Simulation summary

Cs2CuInCl6 (Fm-3m, #225) by PET-OMAD-S (machine-learned potential) → average volume per atom 25.7 Å^3/atom
Au2ZnSiTe4 (I-4, #82) by GW (G₀W₀@r²SCAN) → calculated band gap 0.49 eV